Computed values

Within vdW-DF2, tetragonal Ti-Ir-In compound TiIr2In [P4/mmm] is found to have a N(E) within ~0.2 eV of E_F of 0.682 states/eV per atom and a Fermi velocity averaged over the Fermi surface of 3.214 10⁵ m/s.
Within PBEsol, tetragonal silver magnesium gallium telluride AgMg2GaTe4 [I-42m] is found to have a V/N of 31.6 Å³ per atom.
Within PBEsol, monoclinic Ta2V2CN [Pm] (remark: without LO-TO splitting) is found to have a highest phonon wavenumber at q = 0 (without LO–TO splitting) of 703 cm-1.
Within HSE06, rhombohedral Sr2SeTe [R3m] is found to have a calculated band gap of 2.60 eV.
Within r2SCAN, tetragonal TiSiC2 [P-4m2] (-2% axial strain in the [001] direction) (remark: without LO-TO splitting) is found to have a highest phonon wavenumber at q = 0 (without LO–TO splitting) of 823 cm-1.
Within r2SCAN, orthorhombic calcium vanadium oxide Ca2VO3 [Immm] (remark: doubtful) is found to have an orientationally averaged effective hole mass (harmonic average) of 4.956 mₑ.
Within PET-OMat-S (machine-learned potential), monoclinic nickel tungsten boride NiW3B4 [Cm] is found to have a Debye temperature (elastic) of 476.0 K.
Within PET-MAD-S 1.6 (machine-learned potential), YGaF6 [Fm-3m] is found to have a V/N of 16.7 Å³ per atom.
rhombohedral Pt-Sn-Pb compound Pt6SnPb5 [R32] was studied in MACE-MPA-0 (machine-learned potential), where its bulk modulus equals 88 GPa.
AlSbO4 [Cmmm] was studied in SevenNet-l3i5 (machine-learned potential), where its largest normal-mode wavenumber at the simulation cell's Brillouin-zone center equals 761.4 cm-1.
monoclinic AuSbO4 [C2/c] was studied in HSE06, where its calculated min. direct gap equals 3.796 eV.
Within HSE06, trigonal InSiCN [P3m1] (remark: doubtful: it includes the strain energy of another functional's geometry) is found to have a formation enthalpy of -0.09 eV atom⁻¹.